InNdCa2 [Fm-3m] by r²SCAN -> DOS near EF (about ±0.2 eV) 3.579 states/eV per atom, ⟨vF⟩ 0.500 10⁵ m/s, spin polarisation near the Fermi level 98.19 %, highest spin magnetic moment among all atomic sites 3.455 Bohr magnetons
TiSiC2 [P6_3mc] by SevenNet-l3i5 (machine-learned potential) -> E_rel (reference: P3m1 ordering, 25% unlike pairs) 52.29 meV/atom
Hf3GeSi2N8 [Pm] by RPBE (remark: doubtful) -> orientationally averaged effective hole mass (harmonic average) 2.095 m0
Ta2Nb2AsP3 [C2] by optB86b-vdW -> mean atomic volume 16 Å³/atom